Computed values

We ran HSE06 on r2SCAN geometries on an In atom (bonded to 5 O; 3.74 Å from the defect) at an O vacancy with one H 2.3 Å away (charge -1; as H on metal; the missing O was bonded to 2 In and 1 Zn; the metals nearest to the vacant site are In at 1.6 Å, In at 1.8 Å, Zn at 2.3 Å, Zn at 2.8 Å and Zn at 3.3 Å) in a-InGaZnO (In:Ga:Zn = 2:1:2) (remark: such values missed their lab check, which had only other elements; a learned potential made the glass; metals trap two of the electrons, and in HSE06 such forms are almost never as stable as charge +1) and found that its C_Q(¹¹⁵In) is -341 MHz.

When AlH(CH3) adsorbed on Al-terminated RuAl(100) precovered with 1.9 chd per nm² (1.61 nm² cell, chd: 1,3-cyclohexadiene) is calculated with r2SCAN+rVV10//rev-vdW-DF2 (remark: the same calculation in rev-vdW-DF2 missed its lab check on clean surfaces; the clean surface's cell may differ in width), the change in adsorption energy relative to the clean surface (positive = weaker binding) is -0.10 eV.

We ran r2SCAN on HSE06 geometries on aluminum at the indium position next to nitrogen at the oxygen position (Al<sub>In</sub>–N<sub>O</sub>) in bixbyite In<sub>2</sub>O<sub>3</sub> in Ia-3 (charge +2, spin 1/2, on the In site with 6 O at a mean 2.19 Å, about C1 symmetry, nucleus: In with 5 O at 2.10 to 2.17 Å, 3.04 Å from the atom with the most spin) and found that its NQCC of ¹¹⁵In is 312 MHz and its spin-up minus spin-down electron count in the atom's Voronoi cell is 0.010 electrons.

We ran RPBE//rev-vdW-DF2 on the reaction Rh(CH<sub>2</sub>CHCH<sub>2</sub>)(CO)<sub>2</sub>* → Rh(CH<sub>2</sub>CHCH<sub>2</sub>)(CO)* + CO* on Si-terminated MnP-type RhSi(011) (b < a < c) with 12.6 Si per nm² preadsorbed (slab area 1.58 × 10⁻¹⁴ cm² per cell) (remark: the barrier may be too high, as the path starts above the reactants' lowest state; the search may have missed a lower arrangement of the layer) and found that its transition-state energy relative to the gas-phase reactant is 0.59 eV.

When beryllium at the aluminum position next to titanium at the aluminum position (Be<sub>Al</sub>–Ti<sub>Al</sub>) in wurtzite AlN in P6<sub>3</sub>mc (ground-state configuration in each charge state) is calculated with HSE06 hybrid DFT (remark: its two charges lie on unlike sites or axes; not checked against measurements), the (+/0) level relative to the valence band maximum is 0.40 eV, the pressure coefficient of the (+1/0) transition level relative to the valence band maximum is -18 meV/GPa and the pressure derivative of the (+1/0) level depth below the conduction-band minimum is 62 meV/GPa.

We ran r2SCAN meta-GGA on an O vacancy near the interface of Al-doped HfO2/SiO2 on Si(001) (0.8 Å into the amorphous SiO2 from interface 2, the first interface of SiO2 with HfO2, total charge +1, reaction: among the atoms of Si-H-Si, a step that breaks Si-H, O-Si and Hf-O and forms Si-Si, O-Hf, O-Hf, O-H, O-Hf and O-Al) (remark: one path at one site in one model; the products have a lower arrangement; the start differs between HSE06 and r2SCAN; not checked against measurements) and found that its reaction energy is 0.42 eV.

When bismuth at the gallium position (Bi<sub>Ga</sub>) in beta-Ga<sub>2</sub>O<sub>3</sub> in C2/m (charge +1, spin 1/2, on the Ga site with 6 O at a mean 2.00 Å, about Cs symmetry, nucleus: O with 2 Ga at 1.86 to 1.97 Å and 1 Bi at 2.14 Å, 2.14 Å from the atom with the most spin, mean of 2 alike) is calculated with r2SCAN on HSE06 geometries (remark: in a test radical the isotropic part was over 25% off the all-electron value), the isotropic part of the ¹⁷O hyperfine tensor is -70.2 MHz and the electron–nuclear dipolar coupling constant T for ¹⁷O (A∥ = A<sub>iso</sub> + 2T) is -25.5 MHz.

When phosphorus at the nitrogen position next to a fluorine interstitial defect (P<sub>N</sub>–F<sub>i</sub>) in hexagonal GaN (overall spin moment 1 μB when the defect charge is +2, 0 μB when it is +1, metastable arrangement when it is +1) is calculated with DD-r2SCAN (remark: it has rearranged away from the named sites; one charge is never the lowest (negative U); such barriers missed their lab check, and real ones can be far lower), the ΔE<sub>b</sub> for electron capture, q = +2 (classical, from potential energy curves along the configuration coordinate) is 1.22 eV, the non-radiative electron-capture barrier by Marcus theory, starting from charge state +2 is 0.41 eV, the classical hole capture barrier at charge +1 from the configuration coordinate diagram is 0.44 eV and the nonradiative hole capture barrier in the Marcus approximation, charge state +1 before capture is 0.47 eV.

We ran r2SCAN ΔSCF on r2SCAN+rVV10 geometries on an S atom (bonded to H and C, and to Ti of the surface) of intact adsorbed MeSH on hydroxylated anatase TiO2(001), with 4.7 terminal OH per nm² (coverage 0.78 per nm²) (remark: its lab check passed, but had no case like this; the real surface's full reconstruction is left out) and found that its E<sub>B</sub>(S 2p3/2) (adsorbate-free surface E<sub>vac</sub> = 0, calibrated to one experimental line) is 169.23 eV.

When a C atom (in C6H18SbSi2Sn; bonded to 3 H and Si; one of 6 alike) of the adsorbed product of the step O-SnCl* + Sb(SiMe3)3 → O-Sn(Sb(SiMe3)2)* + SiMe3Cl (earlier: SnCl2 binds at O-H and loses Cl as HCl) on α-cristobalite SiO2(101) with 4.9 single silanols per nm² (coverage 0.61 per nm²) is calculated with PBEsol ΔSCF on r2SCAN+rVV10 geometries (remark: its lab check passed, but had no case like this; the product may have lower forms; less sure, as electrons probably drifted into a level that the hole pulls down), the E<sub>B</sub>(C 1s) (adsorbate-free surface E<sub>vac</sub> = 0, calibrated to one experimental line) is 289.39 eV.

When an O vacancy with added H near the Al<sub>2</sub>SiO<sub>5</sub>/GaN(0001) interface (a-Al<sub>2</sub>SiO<sub>5</sub>/GaN(0001) Ga-face, interface 1, 0.8 Å into the a-Al<sub>2</sub>SiO<sub>5</sub>) is calculated with TASK (remark: one site in one model; one charge is only metastable; the passivant doesn't stay bonded at the defect; the same calculation in HSE06 missed its lab check), the ε(+3/+2) − E<sub>VBM</sub>, GaN is 3.79 eV and the ε(+2/+1) − E<sub>VBM</sub>, GaN is -1.25 eV.

When the etch step (*Si)3Si• + ClF3(g) → (*Si)3SiF + ClF2(g) (the dangling bond taking F from ClF3) on Si(111), with one H on each top Si atom (1.15 nm² cell) is calculated with RPBE//r2SCAN+rVV10 (remark: not checked against measurements; a structure isn't fully relaxed; other bonds change too), the overall reaction energy (isolated reactants to isolated products) is -3.58 eV.

We ran HSE06 hybrid DFT on yttrium at the lanthanum position next to yttrium at the lanthanum position (Y<sub>La</sub>–Y<sub>La</sub>) in hexagonal La<sub>2</sub>O<sub>3</sub> (ground-state configuration in each charge state) (remark: the supercell may bias an open shell's anisotropy; not checked against measurements) and found that its lowest principal value of the elastic dipole tensor for q = +1, E<sub>F</sub> = E<sub>VBM</sub> (positive = expansive) is -11.6 eV, its elastic dipole P<sub>mid</sub> (intermediate eigenvalue, positive for outward expansion of the crystal), charge +1, E<sub>F</sub> = VBM is -7.7 eV and its maximum eigenvalue of the elastic dipole tensor P<sub>ij</sub> for q = +1 and E<sub>F</sub> = E<sub>VBM</sub> (positive = expansive) is -5.1 eV.

We ran r2SCAN on PBEsol geometries on Ru<sub>45</sub>Mo<sub>30</sub>N<sub>25</sub> (amorphous) (amorphized by a melt-quench cycle) (remark: a learned potential made the glass) and found that its approximate Ru contribution to the projected density of states at the Fermi level is 63 %, its approximate Mo contribution to the projected density of states at the Fermi level is 33 % and its approximate N contribution to the projected density of states at the Fermi level is 4 %.

When the gas-phase dissociation PCl2(hmds)⁻ → PCl(hmds)⁻ + Cl (hmds: bis(trimethylsilyl)amido) is calculated with ωB97M-V//ωB97X-D3(BJ) (remark: not checked against measurements), the 0 K dissociation energy is 3.13 eV.

When the attack of HF<sub>2</sub>⁻ on Si(OH)<sub>3</sub>-OGa(OH)<sub>2</sub>(H<sub>2</sub>O) (a cluster representing gallium silicate) that breaks the Si–O bond in water (second alternative to the lowest reaction path found, via an associative mechanism, 3 extra explicit waters, c(etchant) = 1 mol/L) is calculated with LC-ωPBE-D3(BJ)/SMD//B3LYP-D4 (remark: this method missed its lab check; the metal has fewer neighbors than in many solids, so may react far more easily than its film; the metal may hold too few waters; forms with a further bridge, which can be much lower, were left out), the Gibbs energy of activation at 25 °C taken as the largest increase from the reactants or any preceding minimum is 53.1 kJ/mol.

When oxygen at the nitrogen position next to a hydrogen interstitial defect (O<sub>N</sub>–H<sub>i</sub>) in zinc-blende BN (charge 0, C3v symmetry, local vibrational mode: the 2nd highest of 2, a bend or wag of H across its bond to B, 2-fold degenerate) is calculated with r2SCAN meta-GGA, the harmonic wavenumber ν̃ is 1899 cm-1, the ω<sub>harm</sub> (reduced displacement set for functional comparison) is 1904 cm-1 and the wavenumber ν̃ in the harmonic approximation for ²H on the defect's H site is 1395 cm-1.

When an O atom (bonded to 2 In and 2 Zn at 1.93 to 2.20 Å) (the higher in coupling of 2 such) in amorphous In-Zn oxide (In:Zn = 1:1) (defect-free, quenched sample 7) is calculated with r2SCAN meta-GGA (remark: such values missed their lab check; a learned potential made the glass), the ¹⁷O quadrupole coupling constant (C_Q) is 1.35 MHz and the quadrupolar asymmetry parameter η<sub>Q</sub> is 0.26.

We ran PBEsol on HSE06 geometries on nitrogen at the oxygen position next to tin at the hafnium position (N<sub>O</sub>–Sn<sub>Hf</sub>) in m-HfO<sub>2</sub> (charge +2, spin 1/2, on the O site with 3 Hf at a mean 2.08 Å, about C1 symmetry, nucleus: O with 3 Hf at 2.05 to 2.15 Å, 2.6 Å from the atom with the most spin) and found that its isotropic part of the ¹⁷O hyperfine tensor is -4.75 MHz, its electron–nuclear dipolar coupling constant T for ¹⁷O (A∥ = A<sub>iso</sub> + 2T) is -6.94 MHz and its spin-up minus spin-down electron count in the atom's Voronoi cell is 0.046 electrons.

We ran r2SCAN+rVV10 on the reaction Br* + H* → HBr(g) (recombinative desorption) at facing atoms of two dimer rows (Ge-Br and Sn-H) on Ge(001)-(2×1), bare except at the reaction site (slab model with a 2.56 nm² lateral cell) and found that its zero-point energy correction to the activation energy is -0.05 eV and its zero-point correction to ΔE<sub>rxn</sub>, to the separated products is -0.04 eV.

We ran r2SCAN meta-GGA on an O vacancy with one H 2.3 Å away (charge 0; as H on metal; the missing O was bonded to 3 Ga; the metals nearest to the vacant site are Ga at 1.6 Å, Ga at 1.7 Å, Ga at 1.9 Å, Zn at 3.2 Å and Ga at 3.3 Å) in amorphous Ga-Zn oxide (Ga:Zn = 5:1) (remark: not checked against measurements; a learned potential made the glass; this form is never the stable one in HSE06) and found that its root-mean-square width of the entire electron spin resonance spectrum arising from indium, gallium and hydrogen hyperfine interactions is 71.5 mT, its overall ESR hyperfine broadening from In, Ga and H nuclei (standard deviation σ, single dominant nucleus excluded) is 29.0 mT and its spin participation ratio (as a fraction of a cell of about 170 atoms) is 0.045.

When lanthanum at the zirconium position (La<sub>Zr</sub>) in NZr in Fm-3m (Δμ<sub>i</sub> ≤ 0 and vacancy E<sub>f</sub> ≥ 0 as the only bounds on the rich limits, no limits from other compounds) is calculated with RPBE on r2SCAN geometries (remark: not checked against measurements), the heat of solution of bulk lanthanum at the Zr-rich limit is 1.46 eV and the heat of solution of bulk lanthanum at the N-rich limit is -0.51 eV.

When the reaction CH<sub>3</sub>C(O)<sub>2</sub>CHC(CH<sub>2</sub>)O* + O* → CH<sub>3</sub>C(O)<sub>2</sub>CHC(CH)O* + OH* on the Rh(100) surface is calculated with harmonic transition-state theory on r2SCAN+rVV10//rev-vdW-DF2 (remark: the same calculation in rev-vdW-DF2 missed its lab check on barriers), the log10 of the forward reaction rate per site in s⁻¹ at unit coverages and 200 °C is -1.6, the log10 of the forward reaction rate per site in s⁻¹ at unit coverages and 300 °C is 0.9, the log10 of the forward reaction rate per site in s⁻¹ at unit coverages and 400 °C is 2.6 and the log10(k<sub>rev</sub>/s⁻¹) at 300 °C, per site at unit coverages is 3.6.

We ran B3LYP-D4/C-PCM on the second transition state in the aqueous cleavage of the Si-O bond of Si-OH at a bridgehead of the cage Si(OSiH2O)3SiH (a cluster model of SiO2) by OH⁻ (3 further explicit waters, etchant at 1 mol/L, associative path; at this point: Si-O breaks) and found that its internuclear distance of the scissile Si–O bond to the leaving group is 2.545 Å and its imaginary frequency magnitude is 149 cm-1.